| formula | symmetry | system | theory | remark | result | experiment |
|---|---|---|---|---|---|---|
| TiO2-II | Pbcn | - | SevenNet-0 (machine-learned potential) | - | E_f -3.07 eV atom⁻¹ | TiO2 (phase not stated): formation enthalpy -944.7 kJ/mol (298 K) |
| TaWMoP3 | Amm2 | - | DFT (PBEsol) | - | lowest Γ-point phonon frequency excluding acoustic modes (imaginary reported as negative) 86.55 cm-1 | - |
| Tl₂CdGeTe₄(100) | I4̄2m | 8.3 Å thick | r2SCAN meta-GGA | - | surface energy 0.18 J m-2 | - |
| Ga₆TeSe₅ | Cm | 2D form, number of layers: 1 | PBE+D3(BJ) | doubtful | ionisation energy 5.54 eV | - |
| B20 PtAl(001) | - | 7.3 Å thick | DFT (PBEsol) | - | surface energy 1.63 J m-2 | - |
| MnFeNi2 | Pmmm | (110) surface, 8.0 Å film | SevenNet-0 (machine-learned potential) | not the ground state | surface energy 1.45 J m-2 | - |
| Ge₄SnSiN₈ | P1 | - | DFT (PBE) | - | unit cell dimension a 5.997 angstrom; lattice parameter b 6.000 angstrom; unit-cell parameter c 6.002 angstrom | - |
| zinc-blende GaP | F-43m | (110) surface, 11.5 Å film | HSE06@PBE | - | calculated band gap E_g 1.75 eV | bulk GaP (sphalerite, F-43m): band gap 2.24 eV (298 K) |